{"compound": "Si(100)-(2×1), with one H on each dimer atom", "system": "band of the symmetric C-H stretch of CH3 bonded to C (one mode per cell) at the reacting site after the step Si-H* + Hf(NEtMe)4 → Si-NEtMe* + HfH(NEtMe)3, 1.2 nm² cell", "method": "GGA-PBEsol", "remark": "the product may have lower forms", "d_avg of the bonds involved in the stretching mode [Å]": 1.103}
{"compound": "SiO2(101) (α-cristobalite, 4.9 single silanols/nm²)", "system": "band of the Si-O stretch of O bonded to Hf and Si (mixed with the Hf-O stretch of O bonded to Hf and Si; one mode per cell) at the reacting site before the step O-HfCl3* + N2H4 → O-HfCl2(NHNH2)* + HCl (earlier: HfCl4 binds at O-H and loses Cl as HCl), in-plane cell area of 1.6 nm²", "method": "r²SCAN+rVV10", "d_avg of the bonds involved in the stretching mode [Å]": 1.620, "Cartesian interatomic force constant along the bond [eV/Å²]": 23.5, "assigned motion's contribution to the vibrational band [%]": 54}